Simulation summary

## body-centered cubic tungsten(110) grown on NdMg2(110)
r²SCAN+rVV10 results
ideal work of separation (W_sep): 2.98 J/m^2
minimum atom–atom distance between film and substrate: 2.71 Å
Φ(W) − Φ(NdMg2): 1.51 eV